Simulation summary

crystal & space group & system & method & conduction band minimum below the vacuum level [eV] \\
\hline
(11$\bar{1}$) Sr$_{2}$InTaO$_{6}$ surface & C2/m, #12 & top layer Sr$_{0.5}$O$_{0.5}$ (out of Sr$_{2}$O$_{2}$), then O, from the bulk band edges & DFT-HSE06 & 0.29 \\